Task: estimate the DFT-HSE06 result for substitutional Be on the Ga site complexed with substitutional Cd on the Ga site in wurtzite GaN (P6₃mc) (most stable configuration of each charge state) (remark: the pair may not be bound; not checked against measurements).
Answer: relaxation volume ΔV_rel of the -2 charge state, Fermi energy at the valence band edge 2.1 Å3, Ω_rel for q = -2 with EF at the conduction-band minimum -10.1 Å3, sensitivity of the defect formation energy to biaxial tensile strain in the (001) plane, charge state -2, electron chemical potential at the VBM 3 meV/%, strain sensitivity of the defect formation energy under [100] uniaxial tensile stress, signed minimum over orientations (q = -2, Fermi level at VBM) -4 meV/% and max ∂E_form/∂ε for [100] uniaxial stress, tension positive, maximum taken over orientations, charge state q = -2, εF = VBM 6 meV/%

Q: What does B3LYP-D4/C-PCM with no outer waters give for [WO(C₂O₄)(OH)(H₂O)₂](aq) (distorted octahedral, doublet, ligand bound by 2 carboxyl O; ligand, in any protonation state: oxalate)?
A: The internuclear distance between the most positively charged H and the O bonded to it is 0.974 Å, the ZPVE is 242.5 kJ/mol and the number of atoms coordinated to W is 6.

Task: estimate the RPBE ΔSCF on r2SCAN+rVV10 geometries result for a C atom (in C4H12NSi; bonded to 3 H and C; one of 2 alike) of the adsorbed product of the step N-H* + SiH2(NEt2)2 → N-SiH2(NEt2)* + HNEt2 on TiN(111), with a full layer of NH in the places of the next N (coverage 1.08 per nm²) (remark: not checked against measurements; an idealized termination; the product may have lower forms; the hole is probably overscreened in this small cell; a charge-transfer final state, so the main line may lie higher).
Answer: core-level C 1s binding-energy shift (relative to C bonded to 3 H and C in gaseous SiH2(NEt2)2, after adding the adsorbate-free surface's work function) -1.58 eV

Task: estimate the r2SCAN+rVV10 result for an O vacancy near the interface of a-Al₂O₃ on ML MoS₂ (interface 2, depth 6.3 Å into a-Al₂O₃, 3 aluminum neighbors) (remark: one site in one model; one charge is only metastable; includes a wider rearrangement of the stack; not converged with the cell's size; a lower structure may be missing; the same calculation in HSE06 missed its lab check).
Answer: CTL (+2/0) referenced to the VBM of single-layer MoS₂ 2.99 eV

Task: estimate the harmonic transition-state theory on optB88-vdW//rev-vdW-DF2 result for the surface reaction Ir(CH₂CHCH₂)₃_ads → Ir(CH₂CHCH₂)₂(CH₂CHCH)_ads + H_ads on Ir(111) with 1.9 × 10¹⁴ cm⁻² of preadsorbed CH₂CHCH₂ (simulation cell of 1.61 nm² in the surface plane) (remark: the same calculation in rev-vdW-DF2 missed its lab check on clean surfaces' barriers; may be too fast, as any rise to the separated fragments isn't counted).
Answer: base-10 logarithm of the forward reaction rate constant in s⁻¹ at 200 °C 5.9, base-10 logarithm of the forward reaction rate constant in s⁻¹ at 300 °C 7.3 and base-10 logarithm of the forward reaction rate constant in s⁻¹ at 400 °C 8.3

Q: What does r2SCAN+rVV10 give for the band of the torsion of OH bonded to Si (mixed with the Si-O stretch of OH bonded to Hf and Si; bend of OH bonded to Hf; one mode per cell) at the reacting site before the step O-HfCl2(OH)* + H2O → O-HfCl(OH)2* + HCl (earlier: HfCl4 binds at O-H and loses Cl as HCl, then H2O replaces the grafted group's Cl with OH, releasing HCl) on low-cristobalite SiO₂(101) (single-silanol coverage: 4.9 nm⁻²) (lateral cell size 1.6 nm²)?
A: The relative contribution of the named vibration to the band is 31 %.

Q: What does optB88-vdW give for BN (P6₃/mmc) (layered hexagonal form, shear on (101̄0) in [1̄21̄0], remaining stress components zero) (remark: not checked against measurements; in r2SCAN+rVV10 an instability sets in before the peak)?
A: The shear strain (engineering) at peak stress is 38.5 %.

Q: What does PW6B95-D3(BJ)//ωB97X-D3(BJ) give for the reactant complex of the gas-phase silylation Hf(N(CH3)2)4 + SiH2Cl2 → Hf(N(CH3)2)3(SiHCl2) + HN(CH3)2 (singlet) (remark: not checked against measurements)?
A: The enthalpy minus the summed enthalpies of the isolated reactants, all at 298 K is -60.3 kJ/mol.

Task: estimate the PBEsol (partly with r2SCAN force constants) + T-matrix result for C on O's site in alpha-Al2O3 (R-3c) (charge +4, C relaxed off the site, like an interstitial beside a vacancy) (remark: not checked against measurements; the defect's scattering is probably a little low; a charged defect's resonance can depend on the cell's size).
Answer: lowest resonance frequency in phonon scattering from the phase shifts, including broad resonances 4.6 THz

Q: What does DD-r2SCAN give for substitutional Zn on the Al site complexed with a N vacancy in wurtzite AlN (M_tot = 1 μ_B at q = +1, M_tot = 0 μ_B at q = 0)?
A: The mass-weighted structural difference ΔQ = (Σ mi ΔR_i²)^½ between charge states +1 and 0 is 2.95 amu^½ Å and the max. atomic displacement, +1/0 is 0.34 Å.

Q: What does r2SCAN + harmonic transition-state theory give for migration of the P interstitial in AlNi₃ (Pm3̄m) (via kick-out of Ni by P, p(P2) = 1 bar, assuming the dilute limit and no compound formation) (remark: not checked against measurements; run without spin, though r2SCAN would give the crystal moments; beyond the dilute limit, so only a formal value)?
A: The log₁₀ of the permeability Φ (atoms m⁻¹ s⁻¹) at 100 °C is 1.0.

Task: estimate the LAK + Landauer transport result for Mg in the Σ = 5 (310) symmetric tilt boundary of fcc Al, tilt axis [001] (substituted for Al, areal solute concentration 3.96 atoms/nm²) (remark: the same calculation in r2SCAN missed its lab check on pure metals' clean boundaries; may not be converged).
Answer: impurity-induced excess boundary resistance (resistance × area) 0.12 fΩ m², resistance-area product 0.471 fΩ m², ⟨R⟩, average electron reflection probability 39.9 % and ballistic Landauer conductance per unit area 0.8482 ×10¹⁵ S/m²

Q: What does PBE0-D3(BJ) on r2SCAN+rVV10 geometries give for one Ne atom in amorphous Ga2O3 (at one cell's bottleneck, in a ring of 4 Ga and 4 O atoms, centred 2.03 Å from the nearest atom of the undisturbed glass, closest contact Ne to O 2.20 Å) (remark: not checked against measurements; a learned potential made the glass)?
A: The energy barrier for permeation from the gas phase to the highest saddle point on the most favourable path through the glass is 2.47 eV and the energy barrier for diffusion along the easiest path through the glass (highest point minus lowest-energy site) is 2.04 eV.

Task: estimate the DFT-r2SCAN result for interstitial B at the coincidence interface of Si-terminated CoSi2(111) with N-terminated wurtzite AlN(000-1) (1 solute per 1.10 nm², 9:13 surface unit cell match, twist angle 13.9°, AlN strain 0.7% and 0.7%) (remark: not checked against measurements; an idealized interface, with no sites tried inside the AlN; it's nearly two separate defects in one place; may depend strongly on the coverage; on the faces it's nearly two separate defects; the conductor would break within itself first).
Answer: free-surface segregation energy from its most stable form, which pushes one Co off its site into an interstice, in bulk CoSi2 (negative if bound) (solute on the CoSi2 fracture surface) -1.02 eV

Q: What does DFT-r2SCAN give for interstitial Co in ZnInGaO4 (R3m) (remark: the guest may have taken a host atom's site; this charge state isn't settled)?
A: The Co–O nearest-neighbour bond length for charge +4 is 1.79 Å.

Q: What does RPBE on r2SCAN geometries give for Zr at an W site in a-Ta₄₀W₃₅Si₂₅ (mean of the per-site values) (remark: not checked against measurements; a learned potential made the glass; only 2 sites gave a value)?
A: The energy of substitution with Zr and W chemical potentials taken from the bulk elements is -0.12 eV.